Within PBE, a (11-20)-oriented surface of caesium oxide (Cs2O) in R-3m (film thickness 6.4 Å) is found to have an ionization energy of 2.3 eV.